First-principles data

Formula	Symmetry	System	Theory	Remark	Result
wurtzite GaN with Be on 12.5% of the cation sites and compensating vacancies on 4.17% of the N sites	-	stress-free, one quasi-random Ga42Be6N46 cell	HSE06 on r²SCAN+rVV10 geometries	this method missed its lab check	calculated band gap (counting any defect levels) 2.3 eV
In-Ga-Zn oxide (amorphous, 1:1:4 metal atomic ratio)	-	O atom (bonded to 1 In, 1 Ga and 1 Zn; to 1 In, 1 Ga and 2 Zn without the defect; 1.62 Å from the defect) at interstitial H (charge +1; as a hydroxyl; nearest metals Zn at 2.3 Å, Ga at 2.4 Å, Ga at 2.7 Å, Zn at 2.8 Å and Zn at 3.2 Å)	r²SCAN	such values missed their lab check; a learned potential made the glass; includes a lasting rearrangement of the glass	NQCC C_Q for ¹⁷O -2.71 MHz; η (EFG) 0.51
clean Si(001)-2×1, with its top layer of As	-	reaction GaCl(g) → GaCl* (adsorption of a growth species), 2.36 nm² cell	ωB97M-V//r²SCAN+rVV10	not checked against measurements	E_ads (negative for exothermic adsorption) -0.30 eV
gas-phase reaction ZnCl(NiPr2) → ZnCl(NHiPr) + propene	-	-	CCSD(T)//PBE0-D3(BJ)	not checked against measurements	ΔH^‡(298 K), single step 265.2 kJ mol⁻¹
diamond cubic Si	Fd-3m	interstitial Ge, net spin 0 μB at charge 0 and 1 μB at charge -1	DD-r²SCAN	such values missed their lab check	ΔE_rel at q = 0, initial geometry q = -1 0.06 eV; Huang–Rhys factor on the q = 0 potential energy surface, starting from the q = -1 structure 3.2; effective vibrational energy ħΩ of the charge 0 state along the 0/-1 configuration coordinate 19 meV; ΔE_rel at q = -1, initial geometry q = 0 0.06 eV; Huang–Rhys factor on the q = -1 potential energy surface, starting from the q = 0 structure 3.0; effective vibrational energy ħΩ of the charge -1 state along the 0/-1 configuration coordinate 19 meV
amorphous InGaZnO₄	-	Ga atom (bonded to 4 O at 1.84 to 1.90 Å) (the higher in coupling of 2 such), defect-free quenched configuration #3	r²SCAN with semicore states	such values missed their lab check; a learned potential made the glass	C_Q(⁷¹Ga) 16.0 MHz
Si–O bond cleavage in SiF₃-OSi(OSiH₃)₃ (a cluster model of SiO₂) by OH⁻ in aqueous solution	-	associative alternative to the lowest reaction path identified, at 1 M etchant with 3 more explicit waters	r²SCAN-D4/SMD//B3LYP-D4	this method missed its lab check; rough, as a constrained structure stands in for a saddle; the vibrations don't confirm a saddle	Gibbs energy of activation at 25 °C taken as the largest increase from the reactants or any preceding minimum 59.0 kJ mol⁻¹
orthorhombic Si₂ON₂ (disilicon dinitride oxide)	Cmc2₁	chromium at the silicon position (Cr(Si)), Δμi = 0 for all elements, relative to the elemental phases	HSE06	a hybrid suits this metal reservoir poorly; not checked against measurements	E_form (EF at midgap) 3.25 eV; lowest-formation-energy charge state at midgap 0.00 e; defect formation energy ΔHD,q (q = +1, EF = EV) 2.46 eV; defect formation energy ΔHD,q (q = 0, EF = EV) 3.25 eV; defect formation energy ΔHD,q (q = -1, EF = EV) 6.55 eV; defect formation energy ΔHD,q (q = -2, EF = EV) 11.64 eV
substrate-free ZrO₂ film with a thickness of 6 cation layers, cut parallel to the (110) plane of the polar Pca21 crystal	-	bulk P ∥ c, clean slab	r²SCAN+rVV10	not checked against measurements	eff. coordination no., cation layer 1 from the surface, avg. of both faces 5.3; eff. coordination no., cation layer 2 from the surface, avg. of both faces 6.6; eff. coordination no., cation layer 3 from the surface, avg. of both faces 6.8
pristine RuAl(110)	-	surface Ru atom (bonded to 6 Al and 4 Ru, and to Ti of the adsorbate; 0.1 Å below the adsorbate-free surface's top heavy atom) beside intact adsorbed TiF4, θ = 1.00 nm⁻²	r²SCAN ΔSCF on r²SCAN+rVV10 geometries	its lab check passed, but had no case like this	ΔBE(Ru 3d5/2) vs. the substrate peak 0.17 eV; Ru 3d5/2 XPS shift due to initial-state effects, measured from the substrate's own peak 0.07 eV; relaxation contribution to the Ru 3d5/2 chemical shift with respect to the substrate peak 0.10 eV
amorphous SiO₂ surface model (OH coverage = 4.1 nm⁻²)	-	band of the rock of CH3 bonded to N (mixed with the rock of CH3 bonded to C; the lower in wavenumber of 2 such; 4 modes per cell) at the reacting site after the step O-H* + O-Hf(NEtMe)3* → (O)2Hf(NEtMe)2* + HNEtMe (earlier: Hf(NEtMe)4 binds at O-H and loses NEtMe as HNEtMe), in-plane cell area of 1.5 nm²	r²SCAN+rVV10	such values missed their lab check in r2SCAN+rVV10; one small patch, and a learned potential made the glass; the product may have lower forms	position of the band's lowest-lying mode in the harmonic approximation 1096 1/cm; highest harmonic frequency in the band 1122 1/cm
B4 zinc oxide	-	aluminum-vacancy pair (Al(Zn)–V(Zn)), charge +1, spin 1, about Cs symmetry, nucleus: Al with 4 O at 1.73 to 1.81 Å, part of the defect, 4.8 Å from the atom with the most spin	HSE06	the isotropic part lacks core polarization	²⁷Al isotropic hyperfine coupling constant -0.23 MHz; ²⁷Al anisotropic hyperfine constant b (A∥ = a + 2b) 0.14 MHz